Computed values

Within r2SCAN, an O atom (bonded to 2 In, 1 Ga and 1 Zn; 3.52 Å from the defect) at an O vacancy holding one H (charge -1; as H on metal; the missing O was bonded to 1 Ga and 3 Zn; nearest metals Zn at 1.6 Å, Zn at 1.8 Å, Ga at 1.9 Å, Zn at 2.0 Å and In at 3.4 Å) in amorphous InGaZnO4 (remark: not checked against measurements; a learned potential made the glass; metals trap two of the electrons, and in HSE06 such forms are almost never as stable as charge +1; without the cell's charged background, about 0.2 eV higher per unit of positive charge; with the core hole its sign may differ) is found to have an initial-state O 1s binding energy relative to the average for oxygen in the defect-free film of -0.01 eV and an O 1s BE shift (initial state only, same atom, defective minus pristine) of -0.12 eV.
Within HSE06, Nb(Ge) in zinc-blende GeSi (space group #216) (remark: a charge may not be stable; unreliable, as a larger cell changes the relaxation energy greatly) is found to have a dFC (electron capture, initial charge state 0) of 0.17 eV.
the decomposition of surface-bound SiIN(CH3)2 to surface-bound N(CH3)2 and SiI on silicon-terminated Mo5Si3(110) was studied in rev-vdW-DF2, where its breaking N-Si bond distance at the TS equals 2.50 Å, its magnitude of the imaginary frequency at the transition state in the rigid-slab approximation equals 133 cm^-1, its net QTAIM charge on the adsorbate in the transition state equals -0.58 e and its zero-point energy contribution to the forward activation barrier equals -0.01 eV.
The band of the antisymmetric N-C stretch of CH3 bonded to N (mixed with the rock of CH3 bonded to N; 2 modes per cell) at the reacting site after the step Si-H* + Hf(NMe2)4 → Si-Hf(NMe2)3* + HNMe2 on H-terminated 4H-SiC(0001) (one H per surface Si atom) (1.0 nm² supercell) was studied in rev-vdW-DF2 (remark: the product may have lower forms), where its mean harmonic wavenumber weighted by IR intensity equals 1130 cm^-1.
Within PBEsol on HSE06 geometries, the V(O)–Y(Hf) center in polar orthorhombic HfO2 (space group #29) (charge 0, spin 1/2, on the O site with 3 Hf at a mean 2.10 Å, about C1 symmetry, nucleus: O with 3 Hf at 2.02 to 2.21 Å, 4.02 Å from the atom with the most spin) (remark: the electron may be partly the host's own) is found to have an a_iso(¹⁷O) of -7.41 MHz, an A_dip(¹⁷O) (A∥ = A_iso + 2A_dip) of -1.85 MHz, a ¹⁷O CQ of 1.56 MHz and a net spin within the atom's Voronoi cell of 0.036 electrons.
An O atom (bonded to 2 In and 1 Zn; to 2 In and 2 Zn without the defect; 1.97 Å from the defect) at an O vacancy (charge +2; the missing O was bonded to 3 In and 1 Zn; nearest metals Zn at 2.4 Å, In at 2.4 Å, In at 2.5 Å, In at 2.7 Å and In at 2.9 Å) in amorphous In-Ga-Zn oxide (In:Ga:Zn = 1:3:6) was studied in LAK on r2SCAN geometries (remark: such values missed their lab check; a learned potential made the glass; includes a lasting rearrangement of the glass), where its NQCC C_Q for ¹⁷O equals 3.39 MHz.
argon solute at the Σ3[1-10](112) symmetrical tilt grain boundary in body-centered cubic molybdenum (solute coverage of one atom per 0.73 nm²) was studied in RPBE (remark: only its sign in r2SCAN was checked against measurements), where its Rice-Wang ΔW_sep per solute, no solute migration to a better surface site after cleavage (< 0 embrittling) equals -7.01 eV.
Within r2SCAN+rVV10, a shorted capacitor of wurtzite ZnO (0001) between RhAl(110) electrodes (8 cation planes thick, CsCl-type RhAl strained to fit the film, abrupt single-domain model, planes counted from the interface that the polarization points away from) (remark: not checked against measurements; the electrode is strained by up to 6.0%) is found to have a Fermi-level density of states of cation layer 7 of 0.0068 per eV per cation and a Fermi-level density of states of cation layer 8 of 0.050 per eV per cation.
Within r2SCAN+rVV10, Re_5 cluster on monolayer MoS2 (unreacted with the surface) (remark: this method missed its lab check) is found to have an energy of the non-flat (heaped or upright) geometry referenced to the flat-lying geometry of -2.45 eV.
Within DD-PBE0 on HSE06 geometries, In(P) in InP (charge +3, spin 1/2, about Cs symmetry, nucleus: P with 4 In at 2.49 to 2.57 Å, 4.51 Å from the atom with the most spin, mean of 2 alike) (remark: this charge is never the stable one; the isotropic part lacks core polarization) is found to have a ³¹P isotropic hyperfine interaction a_iso of 30.6 MHz and a dipolar ³¹P hyperfine coupling T (A∥ = A_iso + 2T) of 17.2 MHz.
Within harmonic transition-state theory on r2SCAN+rVV10//rev-vdW-DF2, the transfer of one hydrogen atom from HCOOH* to the surface, leaving HCOO*, on Ir(111) initially covered with 1.9 EtCp groups/nm² (1.61 nm² surface supercell) (remark: the same calculation in rev-vdW-DF2 missed its lab check on clean surfaces' barriers; any barrier to entering the layer is left out) is found to have a log10(sr) at 300 °C, with sr the reactive sticking coefficient without blocking by the layer of 0.0.
Within HSE06, the V(O)–N(O) center in α-Al2O3 (overall spin moment 1 μB when the defect charge is +2, 0 μB when it is +1, metastable arrangement when it is +1) (remark: such values missed their lab check) is found to have an emission bandwidth at 0 K for electron capture by a center of charge +2 of 0.79 eV.
Within r2SCAN on r2SCAN+rVV10 geometries, a C atom (bonded to H, O and 2 C) of intact adsorbed AlMe2(OiPr) on bare β-Si3N4(0001) (coverage 0.67 per nm²) (remark: the surface is metastable, as it has a lower form; at best metastable, as a reacted form is lower) is found to have a ground-state QTAIM charge of C of 0.35 e, a Bader charge of C with the core hole (hole charge included) of -0.62 e and a screening electrons gained by the adsorbate with the core hole (Bader count, which overstates charge transfer) of 0.17.
Within harmonic transition-state theory on optB88-vdW//rev-vdW-DF2, the reaction ScCp2Cl* → ScCpCl* + (Cp)* on Al/Sc-terminated Al3Sc(111) precovered with 5.4 C2H5 per nm² (2.03 nm² surface supercell) (remark: the same calculation in rev-vdW-DF2 missed its lab check on clean surfaces' barriers; the layer rearranges into a higher form than its reference, and a lower one may exist; may be too fast, as any rise to the separated fragments isn't counted; DFT didn't follow the whole path) is found to have a log10 k_fwd (s⁻¹) at 200 °C of -16.1, a log10 k_fwd (s⁻¹) at 300 °C of -11.1, a log10 k_fwd (s⁻¹) at 400 °C of -7.5 and a log10(sr) at 300 °C, with sr the reactive sticking coefficient without blocking by the layer of -21.3.
Within rev-vdW-DF2 on r2SCAN+rVV10 geometries, the reaction Ge-O + HCl → Ge-Cl + H-O of one molecule with one Ge-O bond in non-crystalline GeO2 (for cleavage of one 1.75 Å bond selected for a low transition-state energy, where the attacked Ge has 4 O neighbors and the departing O has 2 Ge neighbors, with an Ge–O–Ge angle of 128°) (remark: not checked against measurements; a learned potential made the glass) is found to have a reactant complex energy with respect to the isolated molecule and the empty glass of -0.43 eV.
an intermediate of the gas-phase ligand exchange Rh(CH3)F5 + Al(CH3)3 → Rh(CH3)2F4 + Al(CH3)2F (quartet, whose only reacting bonds are the old Al-C and the new Al-F, off the path) was studied in PW6B95-D3(BJ)//ωB97X-D3(BJ) (remark: not checked against measurements; a species has a lower, rearranged form; a species is a high-lying quartet, not what would really form), where its ΔH(298 K) relative to separated reactants equals -478.5 kJ/mol.
a single Fe atom adsorbed on Re(0001) was studied in r2SCAN+rVV10, where its shortest distance to an Re atom at the most stable adsorption site equals 2.48 Å, its height h at the preferred adsorption site, above the top atom of the clean surface equals 1.91 Å, its net Bader charge at the lowest-energy adsorption site equals 0.25 e, its abs(ms) of the adatom from Hirshfeld partitioning, lowest-energy adsorption site equals 3.15 μ_B and its E_hcp − E_fcc equals -0.063 eV.
Within CCSD(T)//ωB97X-D3(BJ), the homogeneous gas reaction in which GeH4 and TiCl4 swap ligands to yield GeH3Cl and TiHCl3 (remark: not checked against measurements; its basis overbinds saddles with such heavy atoms, so the barrier is probably too low) is found to have a ΔH‡(298 K) relative to separated reactants on the singlet surface of 146.7 kJ/mol.
Within PBEsol, the band of the Si-N stretch of N bonded to two C and Si (mixed with the symmetric N-C stretch of CH3 bonded to N; one mode per cell) at the reacting site after the step SiMe3(NMe2) → SiMe3* + NMe2* on pristine Si(100) in the p(2×2) asymmetric-dimer structure (1.2 nm² supercell) (remark: the product may have lower forms) is found to have a harmonic vibrational frequency of 655 cm^-1.
boron interstitial in the subsurface region of Al3Ti(110) (Al-terminated) (B: 1.4 at./nm², strongest-binding site 2.15–5 Å deep) was studied in rev-vdW-DF2, where its smallest of the three boron vibration frequencies in the rigid-lattice approximation equals 472 cm^-1, its vibrational wavenumber of B in the frozen host (intermediate mode of three) equals 477 cm^-1 and its frozen-host frequency of the hardest of the three vibrational modes of the boron atom equals 484 cm^-1.
Ag on Al's site in wurtzite AlN (space group P63mc) (charge +1, 3 unpaired electrons) was studied in PBEsol (partly with r2SCAN force constants) + T-matrix (remark: not checked against measurements; the defect's scattering is probably a little low; a charged defect's resonance can depend on the cell's size; leaves out scattering by the defect's spin or reorientation; from a small supercell, whose images affect the defect strongly), where its lowest-lying phonon scattering resonance frequency, phase-shift derived, sharp or broad equals 3.1 THz.
Within DD-r2SCAN + one-dimensional multiphonon theory with HSE06 coupling, Y(Zr) in monoclinic ZrO2 (space group #14) (total spin moment of 1 μB in the 0 charge state and 0 μB in the -1 charge state) (remark: the same atoms are lower as another defect; the carrier changes its orbital on the way; the host also self-traps holes; from an extrapolated curve; near or past the s-wave limit, so it only shows fast capture; such values missed their lab check badly, and real capture can be far faster) is found to have a direct multiphonon hole capture cross-section at room temperature, charge state -1 of 1.2e-12 cm².
An O atom (bonded to 2 In and 2 Ga; 3.88 Å from the defect) at an O vacancy (charge 0; the missing O was bonded to 1 In and 2 Ga; nearest metals In at 1.8 Å, Ga at 1.8 Å, Ga at 2.7 Å, Ga at 3.0 Å and In at 3.6 Å) in amorphous ternary oxide containing indium and gallium in a mole ratio of 2 to 1 was studied in r2SCAN (remark: not checked against measurements; a learned potential made the glass; the structure isn't a minimum in HSE06; it may ionize in a larger cell; with the core hole its sign may differ), where its initial-state O 1s binding energy relative to the average for oxygen in the defect-free film equals 0.18 eV and its O 1s BE shift (initial state only, same atom, defective minus pristine) equals -0.04 eV.
Within r2SCAN+rVV10, centrosymmetric orthorhombic (Pbcn) HfO2 with La dopants on 6.25% of the metal sites and dopant-compensating vacancies on 1.56% of the O sites (lattice-matched to the polar phase's (111) plane under +1% biaxial strain, own minimum-energy orientation, cation disorder from a single Hf30La2O63 SQS) is found to have a CN_eff(La) of 6.7, a d_mean(La), bond length of 2.410 Å, a CN_eff(Hf) of 5.9, a d_mean(Hf), bond length of 2.093 Å, a CN_eff(O) of 2.9 and a d_mean(O), bond length of 2.102 Å.
The reaction Si-C + HBr → Si-Br + H-C of one molecule with one Si-C bond in H-free a-SiO_xC_y with 9 at.% C (cell composition Si42C10O64) (at one 1.97 Å bond picked for a low transition state, with the attacked Si bonded to 2 O and 2 C, and the leaving C to 4 Si at angles of 84°, 104° and 129° to the bond, with the molecule beside it, before it reacts) was studied in r2SCAN+rVV10 (remark: the glass is a bond-switching model), where its QTAIM charge of the attacked Si center equals 3.02 e, its net atomic charge of the leaving C from Bader analysis equals -2.68 e, its Bader charge q of the Br from the incoming molecule equals -0.15 e and its q_Bader(transferred H) equals 0.17 e.
the Ti-O bond scission of Ti(OSiH3)2(OH)-OSiH3 by water in aqueous solution, as a cluster model of Ti silicate (pure-water hydrolysis, 3 explicit water molecules added) was studied in ωB97M-V/C-PCM//B3LYP-D4 (remark: this method missed its lab check; includes the metal's uptake of water; the metal may hold too few waters; forms with a further bridge, which can be much lower, were left out), where its Gibbs free energy of the reactant complex relative to the separated reactants at 25 °C equals 20.6 kJ/mol, its Gibbs energy of the activated complex for titanium–oxygen bond rupture minus that of the isolated reactants at 25 °C equals 48.8 kJ/mol and its Gibbs energy ΔG of the post-reactive complex relative to the reactants at infinite separation (25 °C) equals 35.7 kJ/mol.
Within DD-RSH-CAM, K(i) in Ga3AlP4 (space group #215) (chemically ordered alloy) (remark: this charge state isn't settled) is found to have a r_min(K–P), charge state q = -1 of 2.73 Å.
Within r2SCAN+rVV10, layered hexagonal (held flat) ZnO with Si on 2.08% of the cation sites and compensating vacancies on 2.08% of the cation sites (stress-free, one quasi-random Zn46SiO48 cell) (remark: not checked against measurements) is found to have an energy difference from the wurtzite phase, E − E_wurtzite of 99.3 meV per formula unit.
H-decorated O vacancy near the interface of amorphous ZrO2 on amorphous Al2O3 (5.2 angstroms inside the Al2O3 (amorphous) from interface 1) was studied in HSE06 (remark: one site in one model; the passivant doesn't stay bonded at the defect; its depth differs with its charge), where its net spin magnetic moment in charge state +3 equals 0.00 μ_B, its nearest-neighbor distance of the H atom, to O, charge state +3 equals 1.024 Å and its Q(H) from IAO analysis, charge state +3 equals 0.39 e.
Within r2SCAN+rVV10, the reaction HCl(g) → Cl(surface) + 1/2 H2(g) on Rh(100) + 13.9 Cl/nm² (adsorbed on the bare surface) (surface unit cell of 1.15 nm²) (remark: this method missed its lab check; a rebuilt layer, which a real surface needn't reach; its electronic state is in doubt; r2SCAN+rVV10's magnetism here may be an artefact) is found to have a cumulative average reaction energy up to this coverage, starting from zero of -0.72 eV.
Within r2SCAN+rVV10, the reaction Si-O + NH3 → Si-NH2 + H-O of one molecule with one Si-O bond in non-crystalline Zn2SiO4 (final state for a typical Si–O bond (1.63 Å), Si coordinated by 4 O, leaving O coordinated by 1 Si and 2 Zn, angles to the bond 124° and 129°) (remark: a learned potential made the glass; other bonds change too; the attacked bond doesn't fully break) is found to have a QTAIM charge of the attacked Si center of 3.21 e, a net atomic charge of the leaving O from Bader analysis of -1.38 e, a Bader charge q of the N from the incoming molecule of -1.49 e and a q_Bader(transferred H) of 0.64 e.
An In atom (bonded to 4 O and 2 H; to 5 O without the defect; 1.83 Å from the defect) at an O vacancy holding two H (charge 0; as two H on metals; the missing O was bonded to 2 In and 2 Zn; nearest metals Zn at 2.1 Å, Zn at 2.1 Å, In at 2.2 Å, In at 2.8 Å and Zn at 3.2 Å) in amorphous In-Zn oxide (In:Zn = 1:5) was studied in r2SCAN (remark: not checked against measurements; a learned potential made the glass; with the core hole its sign may differ), where its initial-state In 1s binding energy relative to the average for indium in the defect-free film equals 0.09 eV and its In 1s BE shift (initial state only, same atom, defective minus pristine) equals -0.29 eV.